DFT (r2SCAN) run on ordered MgGeP0.5As1.5 (C2) finished: average nearest-neighbor distance around As (CN = 4) = 2.524 Å
DFT (r2SCAN) run on AsO8Sr3V (R3m) (remark: doubtful: two programs disagree under PBEsol) finished: average nearest-neighbor distance around As (CN = 4) = 1.690 Å
hybrid DFT (HSE06) run on ordered RaBe2As0.5P1.5 (Amm2) finished: average nearest-neighbor distance around As (CN = 4) = 2.337 Å
hybrid DFT (HSE06) run on ordered CsMg0.5Cd0.5As0.25P0.75 (Fmm2) finished: average nearest-neighbor distance around As (CN = 4) = 2.766 Å
DFT (r2SCAN) run on Al3As2Cd3SbSe3 (Cm) finished: average nearest-neighbor distance around As (CN = 4) = 2.516 Å, average nearest-neighbor distance around Sb (CN = 4) = 2.685 Å
DFT (r2SCAN) run on CsNaMg2SbAs (Imm2) finished: average nearest-neighbor distance around As (CN = 4) = 2.699 Å